DFT results

BaBi4Sn4O15 (Cmc21) by r²SCAN → V/N 14.3 Å3/atom
Sc3MgAl7Ge (Pmmm) by r²SCAN → bulk modulus B0 86 GPa